Simulation summary

DD-r2SCAN gives cobalt replacing hafnium in monoclinic HfO2 (P2_1/c, No. 14) (total magnetic moment 4 μB for q = +1 and 5 μB for q = 0, metastable configuration at q = +1) (remark: the same atoms are lower as another defect; may be a broken-symmetry spin state; from an extrapolated curve; such values missed their lab check) a relaxation energy (charge +1, from the geometry of charge 0) of 1.18 eV and a Huang Rhys factor (charge +1, from the geometry of charge 0) of 38.
LC-ωPBE-D3(BJ)/SMD//B3LYP-D4 predicts that the aqueous cleavage of the B-O bond of B(OH)F-OSi(OH)3 (a cluster model of borosilicate glass) by H3PO4 (3 further explicit waters, etchant at 1 mol/L, associative path) (remark: this method missed its lab check; the change with temperature is unreliable) has a log10 of the Eyring rate per bond in s⁻¹ (80 °C, 1 mol/L of etchant) of 4.3 and a log10 of the Eyring rate per bond in s⁻¹ (160 °C, 1 mol/L of etchant) of 3.7.
r2SCAN ΔSCF on r2SCAN+rVV10 geometries predicts that a Cl atom (bonded to Mo, and to Ti of the surface; accepting an H bond from O; one of 2 alike) of intact adsorbed MoCl5 on TiN(111) with a mixed O/OH termination (O:OH = 2:1) filling all sites of the next N layer (surface coverage 1.08 nm⁻²) (remark: not checked against measurements; an idealized termination; may be in another magnetic state; a bond of the surface opens) has a core-level Cl 2p3/2 binding-energy shift (relative to Cl bonded to H in gaseous HCl, after adding the adsorbate-free surface's work function) of -5.95 eV, an initial-state part of the Cl 2p3/2 shift (relative to Cl bonded to H in gaseous HCl, after adding the adsorbate-free surface's work function) of -1.84 eV and a final-state (screening) part of the Cl 2p3/2 shift (relative to Cl bonded to H in gaseous HCl, after adding the adsorbate-free surface's work function) of -4.11 eV.
r2SCAN-D4//ωB97X-D3(BJ) predicts that the gas-phase dissociative electron attachment e⁻ + SiH2Br → SiHBr + H⁻ (remark: not checked against measurements) has a thermochemical threshold energy at 0 K of 2.05 eV.